Computed values

formula	space group	functional	remark	result	observed
tetragonal bismuth dioxide	I4/m	r²SCAN	-	average Bader volume of Bi 16.7 Å3; average Bader volume of O 16.5 Å3	-
TmPdGa	Pnma	r²SCAN	-	NN Pd–Ga separation 2.57 angstrom; NN Tm–Pd separation 2.87 angstrom	-
monoclinic CuTh₂(PO₄)₃	C2/c	r2SCAN shifted to the HSE06 gap	-	lowest photon energy with direct absorption coefficient α_dir ≥ 1 μm⁻¹ 5.05 eV; calculated offset of the absorption onset above the band gap 0.16 eV; lowest photon energy with direct absorption coefficient α_dir ≥ 10 μm⁻¹ 5.86 eV; α_dir(589 nm) 0.00 per μm; maximum theoretical PV efficiency for a 0.5-micrometer-thick absorber (direct absorption only) 0.0 %	-
hexagonal Ti₄C₂SbS	P6̄m2	r²SCAN	-	5p-projected electron count per Sb site in the occupied bands 3.5; centre of gravity of the occupied Sb 5p states with respect to the Fermi energy -4.05 eV; 3p-projected electron count per S site in the occupied bands 4.7; centre of gravity of the occupied S 3p states with respect to the Fermi energy -5.12 eV	-
monoclinic Ta₂Te₃	P2₁/m	r2SCAN+rVV10	-	K0 39 GPa	-
LaSc2Pd4Al	R-3m	r²SCAN	-	EFG Vzz (La) -1.16 ×10²¹ V/m²; electric field gradient asymmetry η at the lanthanum nucleus 0.00; absolute value of eQV_zz/h at the lanthanum nucleus 5.79 MHz; highest nuclear quadrupole resonance frequency of lanthanum 1.24 MHz; EFG Vzz (Sc) 4.07 ×10²¹ V/m²; electric field gradient asymmetry η at the scandium nucleus 0.00	-
orthorhombic Zr₇Rh₂Pt₂	Imm2	r²SCAN	-	atomic volume 20.6 Å^3/atom	-
tetragonal rubidium calcium chloride	I4/mcm	r2SCAN+rVV10	-	EFG Vzz (Rb) -3.13 ×10²¹ V/m²; electric field gradient asymmetry η at the rubidium nucleus 0.00; absolute value of eQV_zz/h at the rubidium nucleus 10.1 MHz; highest nuclear quadrupole resonance frequency of rubidium 5.05 MHz; EFG Vzz (Ca) 0.49 ×10²¹ V/m²; electric field gradient asymmetry η at the calcium nucleus 0.00	-
orthorhombic Tb₄SiBr₆	Pbam	r2SCAN+rVV10	-	interband imaginary permittivity ε″ at 0.5 eV 0.11; interband imaginary permittivity ε″ at 0.75 eV 0.98; interband imaginary permittivity ε″ at 1 eV 1.4; interband imaginary permittivity ε″ at 1.25 eV 0.34; interband imaginary permittivity ε″ at 1.5 eV 0.27; interband imaginary permittivity ε″ at 2 eV 3.2	-
As2Se2S	R3m	r2SCAN+rVV10	-	in-plane (ab) hole effective mass 0.54 m₀; hole mass parallel to the c-axis 0.43 m₀	-
rhombohedral TbHI₂	R3m	r2SCAN+rVV10	4f levels left out	convex hull distance ΔE_hull 0.0 meV atom⁻¹; mass density 6.47 g cm⁻³; E_form (SOC) -1.398 eV per atom	-
trigonal Ti₁₀Sb₆P	P3̄1m	r²SCAN	-	N_3d(EF) of Ti in states/(eV·Ti atom) 0.90; N_5s(EF) of Sb in states/(eV·Sb atom) 0.003; N_5p(EF) of Sb in states/(eV·Sb atom) 0.064; N_3p(EF) of P in states/(eV·P atom) 0.021	-
RbNaPaBr6	P-31c	r2SCAN+rVV10	-	average Bader charge of Rb 0.86 e; average Bader charge of Na 0.88 e; average Bader charge of Pa 2.34 e; average Bader charge of Br -0.68 e	-
monoclinic InSb₃Se₆	P2₁/m	r2SCAN+rVV10	-	electron band mass 0.25 m₀	-
monoclinic Bi₃ScS₆	P2₁/m	r2SCAN+rVV10	-	convex hull distance ΔE_hull 84 meV atom⁻¹; energy of cohesion 3.84 eV per atom; mass density 5.95 g cm⁻³; E_form (SOC) -0.720 eV per atom	-
tetragonal Co₄Al	I4/m	r²SCAN	-	C11 259 GPa; C12 128 GPa; C13 159 GPa; C33 240 GPa; C44 132 GPa; C66 109 GPa	-
tetragonal Cs₂SeI₄	I4/mmm	r2SCAN+rVV10	-	ratio of bulk to shear moduli (K/G) 1.70; compressional wave velocity 2.06 km/s; transverse elastic wave velocity vt 1.18 km/s; Debye sound velocity vD 1.31 km/s; Debye temperature 106 K; minimum lattice thermal conductivity 0.18 W/(m K)	-
orthorhombic TaNbPd₂B₂	Amm2	r²SCAN	-	formation energy from the elements -0.66 eV per atom	-
orthorhombic Ba₂CuGeSi₂	Fmmm	r²SCAN	-	formation energy from the elements -0.53 eV per atom	-
monoclinic CsKHgBr₄	P2₁/m	r2SCAN+rVV10	-	electron band mass 0.58 m₀	-
Sn6As2Te3Se	C2/m	r2SCAN+rVV10	-	(ρλ)_max (worst transport axis) 23.0 ×10⁻¹⁶ Ω m²	-
CsKCdF4	I4mm	r²SCAN	-	2p-projected electron count per F site in the occupied bands 5.8; band center ε_2p − E_VBM of occupied F states -1.56 eV	-
rhombohedral NaLiCd₂F₆	R3	r2SCAN shifted to the HSE06 gap	-	lowest photon energy with direct absorption coefficient α_dir ≥ 1 μm⁻¹ 6.40 eV; calculated offset of the absorption onset above the band gap 0.64 eV; lowest photon energy with direct absorption coefficient α_dir ≥ 10 μm⁻¹ 6.91 eV; α_dir(589 nm) 0.00 per μm; maximum theoretical PV efficiency for a 0.5-micrometer-thick absorber (direct absorption only) 0.0 %	-
tetragonal BaNb₄O₆	P4/mmm	r²SCAN	-	volume-normalised absorption cross-section of a small spherical particle in water over 400–700 nm 17 μm²/μm³; volume-normalised absorption cross-section of a small spherical particle in water over 700–1350 nm 5.8 μm²/μm³	-
Co2Rh9Zn	P4/mmm	r²SCAN	-	saturation magnetization 0.58 T; degree of spin polarisation at the Fermi energy -29 %	-
hexagonal Ti₃V₂Ge₃	P6₃/mcm	r²SCAN	-	modulus of rigidity (G) 90.3 GPa; Young's modulus 224 GPa; Poisson ratio (ν) 0.24; mass density 6.35 g cm⁻³; bulk modulus 144 GPa; universal anisotropic index 0.38	-
fluckite CaMn(HAsO₄)₂·2H₂O	-	r2SCAN+U+rVV10 shifted to the HSE06 gap	-	long-wavelength index of refraction 1.65; high-frequency dielectric constant ε∞ 2.72; refractive index at 589 nm 1.67; birefringence in the long-wavelength limit 0.021; Δn at 589 nm 0.021; νd 53	refractive index = 1.642 (fluckite, at 589 nm, greatest principal value)
hexagonal Y₂NiP₂	P6₃/mmc	r²SCAN	-	average Bader volume of Y 14.7 Å3; average Bader volume of Ni 14.7 Å3; average Bader volume of P 25.7 Å3	-
monoclinic La₅Au₂	C2/c	r²SCAN	-	formation energy from the elements -0.52 eV per atom	-
Ca5PdPt2	I4/mcm	r²SCAN	-	modulus of rigidity (G) 19.2 GPa; Young's modulus 50.5 GPa; Poisson ratio (ν) 0.32; mass density 5.61 g cm⁻³; bulk modulus 46.0 GPa; universal anisotropic index 0.26	-
orthorhombic IrSBr	Pmmn	r2SCAN+rVV10 shifted to the HSE06 gap	-	long-wavelength index of refraction 3.44; high-frequency dielectric constant ε∞ 11.8; refractive index at 589 nm 3.93; birefringence in the long-wavelength limit 1.928; Δn at 589 nm 3.044; lowest photon energy with direct absorption coefficient α_dir ≥ 1 μm⁻¹ 1.15 eV	-
monoclinic AuAlS₂	C2/c	r²SCAN	-	r2SCAN band gap before spin-orbit correction 1.12 eV	-